DFT results

PBEsol on HSE06 geometries predicts that In on Ga's site next to Zn on Ga's site in wurtzite GaN in P63mc (charge 0, spin 1/2, about Cs symmetry, nucleus: Zn with 4 N at 1.98 to 2.13 Å, part of the defect, 2.13 Å from the atom with the most spin) (remark: the isotropic part lacks core polarization) has an a_iso(⁶⁷Zn) of -15.2 MHz and a b(⁶⁷Zn) (hyperfine convention A∥ = a + 2b) of 4.70 MHz. r2SCAN on HSE06 geometries predicts that the zinc-carbon pair (Zn_{Al}–C_{O}) in alpha-Al2O3 in R-3c, No. 167 (charge +2, spin 1/2, about C1 symmetry, nucleus: Zn with 3 O at 1.85 to 2.13 Å and 1 C at 2.11 Å, part of the defect, 2.11 Å from the atom with the most spin) (remark: the isotropic part lacks core polarization) has an a_iso(⁶⁷Zn) of 44.6 MHz and a b(⁶⁷Zn) (hyperfine convention A∥ = a + 2b) of 5.01 MHz. HSE06 gives the vacancy-zinc pair (Vac_{O}–Zn_{Ga}) in ZnGaInO4 in P2/m, No. 10 (Ga and Zn ordered in rows, charge 0, spin 1/2, on the O site with 2 Ga and 2 Zn at a mean 1.99 Å, about Cs symmetry, nucleus: Zn with 4 O at 1.97 to 2.21 Å, with the most spin, mean of 2 alike) (remark: this charge is never the stable one; the isotropic part lacks core polarization) an a_iso(⁶⁷Zn) of 179 MHz and a b(⁶⁷Zn) (hyperfine convention A∥ = a + 2b) of 6.60 MHz. PBEsol on HSE06 geometries gives Zn on Zr's site in monoclinic ZrO2 in P21/c (charge -1, spin 1/2, about C1 symmetry, nucleus: Zn with 3 O at 2.00 to 2.05 Å, part of the defect, 2.6 Å from the atom with the most spin) (remark: this charge is never the stable one; the isotropic part lacks core polarization) an a_iso(⁶⁷Zn) of -8.61 MHz and a b(⁶⁷Zn) (hyperfine convention A∥ = a + 2b) of 1.37 MHz.